Calculated properties

Ba2Au5Sb2P in P-4m2 by vdW-DF3-opt2 (remark: doubtful) -> density of states within about 0.2 eV of the Fermi level 0.267 states/eV per atom
W5TaNi2 in P-4m2 by hybrid DFT (HSE06) -> density of states within about 0.2 eV of the Fermi level 0.746 states/eV per atom
Cu2HgGeSe2Te2 in C2 by DFT (PBEsol) -> density of states within about 0.2 eV of the Fermi level 0.066 states/eV per atom
B2 NiAl in Pm-3m by DFT (PBEsol) -> density of states within about 0.2 eV of the Fermi level 0.418 states/eV per atom, mean Fermi velocity 7.283 10⁵ m/s